DFT results

Cs5PtBi2 (R-3m)
functional: r2SCAN+rVV10
mean Bader basin volume (Cs): 40.7 Å³
mean Bader basin volume (Pt): 37.9 Å³
mean Bader basin volume (Bi): 57.2 Å³